Simulation summary

Compound, Space group, Case, Method, Remark, Result
CoSiV, "F-43m, cubic", -2% (001) biaxial strain, PBEsol, doubtful, ε∞ (isotropic average) 28.08; directionally averaged long-wavelength refractive index 5.299
Zn2SeS, P3m1, P3m1 order with 12% unlike pairs, AM05, doubtful: it includes the strain energy of another functional's geometry, relative energy taking the P3m1 atomic ordering with 25% unlike-species pairs as zero -0.201 meV atom⁻¹
fersmite (CaNb₂O₆), -, -0.75% (001) biaxial strain, PBE0@PBE, -, calculated minimum vertical band gap 6.401 eV
Co₆FePt, "Cmcm, orthorhombic", -, PBEsol, -, heat of formation 0.00 eV per atom